Simulation summary

amorphous phase of Y2O3, reaction Y-O + H2O → Y-OH + H-O of one molecule with one Y-O bond, at one 2.18 Å bond picked as typical, with the attacked Y bonded to 6 O, and the leaving O to 5 Y at angles of 85°, 103°, 118° and 150° to the bond, in the product / r²SCAN+rVV10 (remark: a learned potential made the glass; other bonds change too; the molecule falls apart with no barrier; the attacked bond doesn't fully break) / Bader atomic charge Q of the attacked yttrium centre 2.18 e / q_Bader(leaving O) -1.43 e / partial charge (Bader) on the molecule's O -1.40 e / net Bader charge on the transferring H 0.63 e
OH- and NH-terminated β-Si3N4(0001) (6.0 OH/nm², 6.0 NH/nm²), reaction O-H* + Mo(NtBu)2(NMe2)2 → O-Mo(NtBu)(NHtBu)(NMe2)2* (Mo(NtBu)2(NMe2)2 = bis(tert-butylimido)bis(dimethylamido)molybdenum), 1.50 nm² slab cell, gas phase at 10 Pa / transition-state theory on r²SCAN+rVV10 (remark: this method missed its lab check on sticking probabilities; a lower path may exist; the slab has a lower form; with estimated vibrations) / log10 of the attempt frequency for reaction from the adsorbed state in s⁻¹ at 250 °C 11.8 / log10 of the first-order rate constant for reaction of the adsorbed species, in s⁻¹, at 250 °C 6.5
wurtzite AlN alloyed with Ca and Hf at 16.7% and 16.7% of the cation sites, respectively, (0001) layer biaxially strained by +2%, one Al32Ca8Hf8N48 quasirandom cell, no configurational averaging / DFT-PBEsol (remark: not checked against measurements) / static k value perpendicular to the c-axis at fixed strain 10.59 / static dielectric constant along c at fixed strain 14.11
rearranged form of bare C54-TiSi2(001), after adsorbing 7.7 Cl per nm², A = 1.57 nm² per surface cell / r²SCAN+rVV10 (remark: a rebuilt layer, which a real surface needn't reach) / no. of broken back bonds (whole cell) 13
Ta3B2 (#127), relaxed using the r2SCAN functional / PBEsol + Boltzmann transport with a constant mean free path (remark: not checked against measurements) / transverse ordinary magnetoresistance Δρ/ρ0 (three-axis mean, B × mean free path = 100 T·nm) 1.7 % / transverse ordinary magnetoresistance Δρ/ρ0 (three-axis mean, B × mean free path = 1000 T·nm) 36 % / longitudinal orbital magnetoresistance Δρ/ρ at Bℓ = 100 T nm, averaged over three axes 0.57 % / longitudinal orbital magnetoresistance Δρ/ρ at Bℓ = 1000 T nm, averaged over three axes 7.6 %
isolated neutral Sc–W atom pair, zero of energy at infinitely separated atoms, lowest electronic state obtained / scalar-relativistic r²SCAN (remark: not checked against measurements; lacks spin-orbit coupling, which matters here) / E_int at R = 1.6 Å 4.298 eV / E_int at R = 1.8 Å -0.373 eV / E_int at R = 2 Å -1.759 eV
O diffusion along the coincidence interface of Rh(111) with two sheets of graphene, matched at 13:16 surface cells, rotated by 13.9°, graphene strained by -1.6% and -1.6% / RPBE+D4 (remark: the same calculation in r2SCAN missed its lab check; an idealized interface; its dispersion energy is unsure) / O interstitial migration barrier along [-101] 0.86 eV / O interstitial migration barrier along [1-21] 0.86 eV
amorphous indium gallium zinc oxide with an atomic ratio of In:Ga:Zn = 3:1:2, In atom (bonded to 6 O; 2.74 Å from the defect) at an O vacancy holding two H (charge +2; as one H on metal and a hydroxyl; the missing O was bonded to 2 In, 1 Ga and 1 Zn; nearest metals In at 2.0 Å, In at 2.2 Å, Ga at 2.2 Å, Zn at 2.9 Å and Ga at 3.4 Å) / DFT (r2SCAN) (remark: such values missed their lab check, which had only other elements; a learned potential made the glass) / quadrupole coupling constant C_Q of ¹¹⁵In 228 MHz / EFG asymmetry parameter η 0.32
amorphous InGaZnO4 containing an O_i defect, peroxo site, q = 0 geometry: d(O–Ga) = 1.94 Å, d(O–In) = 2.21 Å, d(O′–In) = 2.10 Å, d(O′–Zn) = 2.17 Å / hybrid DFT (HSE06) (remark: a learned potential made the glass; not checked against measurements, and a related check on crystals missed; one site in one model) / (-2/0) defect level above the top of the valence band 1.13 eV
OH-terminated SiO2(101) (α-cristobalite, single silanols, 4.9 OH nm⁻²), etch step (*O)2SiF2 + HBr(g) → (*O)SiBrF2 + *OH (HBr breaking the Si-O back bond; once the site has reacted with 1 HF), 1.63 nm² slab model / HSE06-D3(BJ)//r²SCAN+rVV10 with a CCSD(T) cluster correction (remark: r2SCAN+rVV10 missed its lab check on barriers) / activation energy from the adsorbed state 1.76 eV / TS energy relative to isolated reactants 1.33 eV / backward activation energy Ea,b 0.96 eV
a Ga vacancy with added 3 H near the interface of amorphous Al2O3 on amorphous InGa3Zn2O8, 2.2 Å into the amorphous InGa3Zn2O8 from interface 1 / DFT (r2SCAN) (remark: one site in one model; the defect moves or rebonds away from this site; not checked against measurements) / passivation energy with respect to molecular H2 for EF at midgap of amorphous InGa3Zn2O8 (exothermic < 0) -5.98 eV
gas-phase reaction Ir(iPr-amd)(CO)2 → Ir(iPr-amd)(CO) + CO, iPr-amd: N,N'-diisopropylacetamidinato / ωB97M-V//PBE0-D3(BJ) (remark: not checked against measurements) / bond dissociation enthalpy at 298 K 265.6 kJ/mol / Gibbs free energy change of the reaction at 298 K and 1 bar 219 kJ/mol / Gibbs free energy change of the reaction at 500 K and 1 bar 186 kJ/mol / Gibbs free energy change of the reaction at 700 K and 1 bar 154 kJ/mol
the reaction SiF2CH3* → SiFCH3* + F* on Co/Si-terminated CoSi(100) / harmonic transition-state theory on rev-vdW-DF2 (remark: this method missed its lab check on barriers; no saddle was found on the path) / lg(k_fwd/s⁻¹) at 200 °C 8.8 / lg(k_fwd/s⁻¹) at 300 °C 9.7 / lg(k_fwd/s⁻¹) at 400 °C 10.4
IrAl (#221), randomly located nitrogen interstitial defects (N_i), 2.8 per 100 host sites, initial site from a DFT search / DFT-PBEsol (remark: the interstitials may not be on their most stable site; many interstitials left their starting site) / density of states at the Fermi level 0.19 states/(eV atom)
Au(100) + 11.9 Br/nm² (adsorbed on the bare surface), removal of one surface atom as AuBr(g), A = 1.34 nm² per surface cell / RPBE//r²SCAN+rVV10 (remark: not checked against measurements; a rebuilt layer, which a real surface needn't reach; an upper bound) / energy required for removal at the least strongly held site found, any ligands being taken from the surface 1.18 eV
gaseous Au(CNMe), name: (methyl isocyanide)gold / ωB97X-D3(BJ) / E_ZPE 1.265 eV / lowest harmonic vibrational frequency 33 cm⁻¹ / maximum harmonic wavenumber ν̃_max 3179 cm⁻¹